DFT results

Within r2SCAN+rVV10, an Al atom (in CH3AlCl; bonded to C and Cl, and to 2 F of the surface) of reacted AlMe2Cl (split into CH3AlClF (with F from the slab, on F) and CH3 (on Si)) on F/Si(100)-(2×1) (1 ML, one F per dimer atom) (coverage = 0.85/nm2) (remark: other products may be lower) is found to have an Al-C bond distance of 1.92 Å, an Al-Cl bond distance of 2.14 Å, a shortest Al–F bond length to the surface of 1.69 Å, a maximum bond length r_max(Al–F_surf) of 1.92 Å and a height z (z = 0 at the top heavy atom of the adsorbate-free surface) of 0.6 Å. Within r2SCAN+rVV10, an Al atom (in C2H5Al; bonded to C, and to 4 W of the surface) of reacted AlEt3 (split into C2H5Al (on W) and 2 × C2H5 (on W)) on pristine W(110) (coverage = 0.88/nm2) (remark: other products may be lower) is found to have an Al-C bond distance of 1.98 Å, a shortest Al–W bond length to the surface of 2.62 Å, a maximum bond length r_max(Al–W_surf) of 2.96 Å and a height z (z = 0 at the top heavy atom of the adsorbate-free surface) of 2.0 Å. An Al atom (bonded to 3 C, and to O of the surface) of intact adsorbed AlMe3 on hydroxylated MgO(111) (13.1 bridging OH/nm²) (coverage = 1.09/nm2) was studied in r2SCAN+rVV10, where its Al-C bond distance equals 2.00 Å, its adsorbate–substrate bond distance d(Al–O) equals 1.90 Å and its height z (z = 0 at the top heavy atom of the adsorbate-free surface) equals 2.2 Å.